Computed values

r2SCAN+U run on Sr₂CuF₆ (space group Pba2, #32) finished: occupation n_3d per Cu atom = 9.1, copper 3d band centre (filled states only, valence band top at zero) = -2.43 eV, occupation n_2p per F atom = 5.8, fluorine 2p band centre (filled states only, valence band top at zero) = -1.90 eV
r²SCAN run on Sr₃Ag₂Sc₂O₅S₂ (space group I4/mmm, #139) finished: occupation n_3p per S atom = 5.1, sulfur 3p band centre (filled states only, valence band top at zero) = -2.34 eV
r2SCAN+rVV10 run on KNiPaTe₃ (space group P2₁/m, #11) finished: occupation n_3p per K atom = 6.0, occupied K 3p band centre relative to EF = -14.98 eV, occupation n_3d per Ni atom = 8.9, occupied Ni 3d band centre relative to EF = -1.69 eV, occupation n_6d per Pa atom = 3.0, occupation n_5f per Pa atom = 1.7
r²SCAN run on PdAuZn₂ (space group P4/mmm, #123) finished: occupation n_4d per Pd atom = 9.6, occupied Pd 4d band centre relative to EF = -3.25 eV, occupation n_5d per Au atom = 9.8, occupied Au 5d band centre relative to EF = -5.30 eV, occupation n_3d per Zn atom = 10, occupied Zn 3d band centre relative to EF = -7.76 eV
r²SCAN run on LaPdAg (space group Pnma, #62) finished: occupation n_5d per La atom = 2.1, occupied La 5d band centre relative to EF = -2.34 eV, occupation n_4f per La atom = 0.2, occupied La 4f band centre relative to EF = -2.38 eV, occupation n_4d per Pd atom = 9.3, occupied Pd 4d band centre relative to EF = -3.17 eV
r²SCAN run on Ag₂Cr₃SbS₈ (space group R3̄m, #166) finished: occupation n_5p per Sb atom = 2.4, occupation n_3p per S atom = 4.7, sulfur 3p band centre (filled states only, valence band top at zero) = -3.23 eV
r2SCAN+rVV10 run on K₃Nb₂AsSe₁₁ (space group Cc, #9) finished: occupation n_3p per K atom = 6.0, potassium 3p band centre (filled states only, valence band top at zero) = -13.44 eV, occupation n_4d per Nb atom = 4.0, occupation n_4s per As atom = 1.8, arsenic 4s band centre (filled states only, valence band top at zero) = -10.51 eV, occupation n_4p per As atom = 3.0
r²SCAN run on MnRhTiS₄ (space group Cm, #8) finished: occupation n_3d per Mn atom = 5.3, occupied Mn 3d band centre relative to EF = -3.55 eV, occupation n_4d per Rh atom = 7.9, occupied Rh 4d band centre relative to EF = -3.47 eV, occupation n_3d per Ti atom = 2.7, occupied Ti 3d band centre relative to EF = -3.59 eV
r²SCAN run on PdSeF₆ (space group R3̄, #148) finished: occupation n_4d per Pd atom = 8.2, palladium 4d band centre (filled states only, valence band top at zero) = -1.90 eV, occupation n_4p per Se atom = 1.6, selenium 4p band centre (filled states only, valence band top at zero) = -7.34 eV, occupation n_2p per F atom = 5.5, fluorine 2p band centre (filled states only, valence band top at zero) = -4.20 eV
r²SCAN run on V₂MoRh (space group P4/mmm, #123) finished: occupation n_3d per V atom = 3.8, occupied V 3d band centre relative to EF = -2.27 eV, occupation n_4d per Mo atom = 5.4, occupied Mo 4d band centre relative to EF = -2.56 eV, occupation n_4d per Rh atom = 8.2, occupied Rh 4d band centre relative to EF = -3.74 eV
r2SCAN+rVV10 run on Bi₇Sb₅ (space group Cm, #8) finished: occupation n_6s per Bi atom = 1.9, occupied Bi 6s band centre relative to EF = -11.04 eV, occupation n_6p per Bi atom = 3.0, occupied Bi 6p band centre relative to EF = -3.03 eV, occupation n_5s per Sb atom = 1.8, occupied Sb 5s band centre relative to EF = -9.14 eV
r²SCAN run on δ-chromium finished: occupation n_3d per Cr atom = 5.2, occupied Cr 3d band centre relative to EF = -2.23 eV